First-principles data

Calculations on Ca₄MgAg₅ [P4/mmm] with DFT-r2SCAN yield an elastic tensor component C11 of 61.9 GPa, an elastic tensor component C12 of 36.2 GPa, an elastic tensor component C13 of 34.0 GPa, an elastic tensor component C33 of 66.2 GPa, an elastic tensor component C44 of 19.7 GPa and an elastic tensor component C66 of 27.3 GPa.

With r²SCAN+rVV10, we obtain for AgGeSeS₂ [C2/m] an elastic tensor component C44 of 19.5 GPa, an elastic tensor component C55 of 8.2 GPa, an elastic tensor component C66 of 7.8 GPa, an elastic tensor component C15 of 2.5 GPa, an elastic tensor component C25 of 3.6 GPa and an elastic tensor component C35 of -0.2 GPa.

Calculations on Ba₅Ge₄ [C2/m] with DFT-r2SCAN yield an elastic tensor component C46 of 0.2 GPa.

Calculations on Mn2InO5 [Cmcm] with r²SCAN+U yield an elastic tensor component C11 of 241 GPa, an elastic tensor component C12 of 115 GPa, an elastic tensor component C13 of 96.1 GPa, an elastic tensor component C22 of 221 GPa, an elastic tensor component C23 of 107 GPa and an elastic tensor component C33 of 277 GPa.

With r²SCAN+U+rVV10, we obtain for cesium chromium tribromide [C2/c] an elastic tensor component C44 of 3.1 GPa, an elastic tensor component C55 of 6.1 GPa, an elastic tensor component C66 of 12.0 GPa, an elastic tensor component C15 of 0.9 GPa, an elastic tensor component C25 of -0.2 GPa and an elastic tensor component C35 of -3.8 GPa.

With DFT-r2SCAN, we obtain for Ni₃Pt₂ [P1̄] an elastic tensor component C45 of -5.3 GPa, an elastic tensor component C46 of -14.3 GPa and an elastic tensor component C56 of 3.3 GPa.

With DFT-r2SCAN, we obtain for BaMnNiAs2 [I-4m2] an elastic tensor component C11 of 112 GPa, an elastic tensor component C12 of 19.2 GPa, an elastic tensor component C13 of 45.3 GPa, an elastic tensor component C33 of 80.6 GPa, an elastic tensor component C44 of 33.1 GPa and an elastic tensor component C66 of 28.0 GPa.

Calculations on Sr₆Cr₂RuO₁₂ [P1̄] with r²SCAN+U yield an elastic tensor component C11 of 245 GPa, an elastic tensor component C12 of 79.9 GPa, an elastic tensor component C13 of 82.0 GPa, an elastic tensor component C22 of 242 GPa, an elastic tensor component C23 of 86.8 GPa and an elastic tensor component C33 of 239 GPa.

Calculations on SrCuIn₅ [P4/mmm] with DFT-r2SCAN yield an elastic tensor component C11 of 78.4 GPa, an elastic tensor component C12 of 31.3 GPa, an elastic tensor component C13 of 32.7 GPa, an elastic tensor component C33 of 72.5 GPa, an elastic tensor component C44 of 8.5 GPa and an elastic tensor component C66 of 29.3 GPa.

With r²SCAN+rVV10, we obtain for C₁₄H₂₆NiO₆ [P1̄] an elastic tensor component C45 of 3.1 GPa, an elastic tensor component C46 of 1.2 GPa and an elastic tensor component C56 of 3.7 GPa.

With DFT-r2SCAN, we obtain for La₂ZnAl [Pmm2] an elastic tensor component C11 of 65.1 GPa, an elastic tensor component C12 of 30.5 GPa, an elastic tensor component C13 of 36.7 GPa, an elastic tensor component C22 of 52.7 GPa, an elastic tensor component C23 of 26.9 GPa and an elastic tensor component C33 of 87.1 GPa.

With r²SCAN+rVV10, we obtain for C₉H₁₂N₄O [P2₁] an elastic tensor component C11 of 25.7 GPa, an elastic tensor component C12 of 11.6 GPa, an elastic tensor component C13 of 10.3 GPa, an elastic tensor component C22 of 18.9 GPa, an elastic tensor component C23 of 9.6 GPa and an elastic tensor component C33 of 16.7 GPa.

Calculations on Na₃DyCl₆ [P2₁/c] with r²SCAN+rVV10 yield an elastic tensor component C11 of 34.9 GPa, an elastic tensor component C12 of 19.7 GPa, an elastic tensor component C13 of 14.5 GPa, an elastic tensor component C22 of 53.4 GPa, an elastic tensor component C23 of 16.3 GPa and an elastic tensor component C33 of 41.4 GPa.

Calculations on BaAs₂Te₂Se₆ [P1̄] with r²SCAN+rVV10 yield an elastic tensor component C45 of -4.2 GPa, an elastic tensor component C46 of 3.9 GPa and an elastic tensor component C56 of 0.6 GPa.

Calculations on Eu5Sn3H [I4/mcm] with DFT-r2SCAN yield an elastic tensor component C11 of 78.8 GPa, an elastic tensor component C12 of 17.1 GPa, an elastic tensor component C13 of 25.0 GPa, an elastic tensor component C33 of 47.1 GPa, an elastic tensor component C44 of 30.6 GPa and an elastic tensor component C66 of 28.5 GPa.

Calculations on BaSr₃Zn [Pm3̄m] with DFT-r2SCAN yield an elastic tensor component C11 of 32.7 GPa, an elastic tensor component C12 of 5.8 GPa and an elastic tensor component C44 of 8.1 GPa.

With DFT-r2SCAN, we obtain for K2CuP2O7 [Pnma] an elastic tensor component C44 of 19.2 GPa, an elastic tensor component C55 of 10.5 GPa and an elastic tensor component C66 of 15.7 GPa.

Calculations on SrGa₂Sn₂ [I4/mmm] with DFT-r2SCAN yield an elastic tensor component C11 of 60.7 GPa, an elastic tensor component C12 of 58.5 GPa, an elastic tensor component C13 of 30.5 GPa, an elastic tensor component C33 of 85.9 GPa, an elastic tensor component C44 of 26.7 GPa and an elastic tensor component C66 of 4.6 GPa.

Calculations on TiFeGe₂ [Pbam] with DFT-r2SCAN yield an elastic tensor component C44 of 78.9 GPa, an elastic tensor component C55 of 83.0 GPa and an elastic tensor component C66 of 73.8 GPa.

Calculations on barium tritelluride [P4̄2₁m] with r²SCAN+rVV10 yield an elastic tensor component C11 of 47.5 GPa, an elastic tensor component C12 of 28.1 GPa, an elastic tensor component C13 of 16.3 GPa, an elastic tensor component C33 of 48.5 GPa, an elastic tensor component C44 of 24.5 GPa and an elastic tensor component C66 of 31.1 GPa.

With r²SCAN+rVV10, we obtain for emplectite (BiCuS₂) an elastic tensor component C44 of 28.6 GPa, an elastic tensor component C55 of 22.1 GPa and an elastic tensor component C66 of 26.9 GPa.

With r²SCAN+U, we obtain for brownmillerite Ca₂MnFeO₅ an elastic tensor component C11 of 208 GPa, an elastic tensor component C12 of 98.9 GPa, an elastic tensor component C13 of 85.9 GPa, an elastic tensor component C22 of 192 GPa, an elastic tensor component C23 of 115 GPa and an elastic tensor component C33 of 207 GPa.

With DFT-r2SCAN, we obtain for FeGe₄P₄ [P1] an elastic tensor component C44 of 83.8 GPa, an elastic tensor component C55 of 103 GPa, an elastic tensor component C66 of 100 GPa, an elastic tensor component C14 of -5.4 GPa, an elastic tensor component C15 of 3.6 GPa and an elastic tensor component C16 of 5.9 GPa.

With r²SCAN+rVV10, we obtain for Ba3Bi4 [Cmcm] an elastic tensor component C44 of 16.8 GPa, an elastic tensor component C55 of 21.8 GPa and an elastic tensor component C66 of 17.4 GPa.

Calculations on TaPt2Cu2 [C2/m] with DFT-r2SCAN yield an elastic tensor component C11 of 357 GPa, an elastic tensor component C12 of 206 GPa, an elastic tensor component C13 of 160 GPa, an elastic tensor component C22 of 298 GPa, an elastic tensor component C23 of 196 GPa and an elastic tensor component C33 of 308 GPa.

Calculations on La₂Zn₄Ga₃Al [P4̄m2] with DFT-r2SCAN yield an elastic tensor component C11 of 143 GPa, an elastic tensor component C12 of 31.6 GPa, an elastic tensor component C13 of 62.2 GPa, an elastic tensor component C33 of 122 GPa, an elastic tensor component C44 of 65.8 GPa and an elastic tensor component C66 of 51.7 GPa.

Calculations on C₁₀H₅BrO₃ [P1̄] with r²SCAN+rVV10 yield an elastic tensor component C45 of -1.8 GPa, an elastic tensor component C46 of -2.1 GPa and an elastic tensor component C56 of 2.4 GPa.

Calculations on C₁₄H₁₂N₂O₂ [Pc] with r²SCAN+rVV10 yield an elastic tensor component C46 of 1.5 GPa.

Calculations on Ag(NO3)2 [P21/c] with r²SCAN+rVV10 yield an elastic tensor component C11 of 31.1 GPa, an elastic tensor component C12 of 23.6 GPa, an elastic tensor component C13 of 17.5 GPa, an elastic tensor component C22 of 42.3 GPa, an elastic tensor component C23 of 35.9 GPa and an elastic tensor component C33 of 56.3 GPa.

With r²SCAN+U, we obtain for NiSeO₃·2H₂O [P2₁/c] an elastic tensor component C46 of -6.4 GPa.

Calculations on C26H36N2O4 [P-1] with r²SCAN+rVV10 yield an elastic tensor component C44 of 13.3 GPa, an elastic tensor component C55 of 4.5 GPa, an elastic tensor component C66 of 10.0 GPa, an elastic tensor component C14 of -5.0 GPa, an elastic tensor component C15 of 3.2 GPa and an elastic tensor component C16 of -2.9 GPa.

With DFT-r2SCAN, we obtain for MgZrP₂ [R3̄m] an elastic tensor component C11 of 179 GPa, an elastic tensor component C12 of 50.4 GPa, an elastic tensor component C13 of 59.4 GPa, an elastic tensor component C33 of 150 GPa, an elastic tensor component C44 of 49.8 GPa and an elastic tensor component C14 of 10.0 GPa.